1. Hf3Zr2Mn (Cmmm), (100) surface, 4.9 Å film: PBEsol work function 3.80 eV
2. ordered AlAs₀.₂₅Sb₀.₇₅ (P3m1): PBEsol (remark: doubtful: the gap is so narrow that the bands may be inverted) hole effective mass (harmonic mean over directions) 0.210 m₀